First-principles data

- 4H-SiC (P6_3mc), O–C defect pair (O_i–C_i), 4H polytype, charge +1, spin 1/2, about Cs symmetry, nucleus: C with 2 C at 1.44 to 1.48 Å and 1 Si at 1.72 Å, part of the defect and with the most spin: HSE06 hybrid DFT ¹³C hyperfine tensor eigenvalue with the smallest absolute value 3.04 MHz, intermediate-magnitude principal value of the ¹³C hyperfine tensor 4.37 MHz, ¹³C hyperfine tensor eigenvalue with the largest absolute value 161 MHz, core contribution to A_iso(¹³C) -61.2 MHz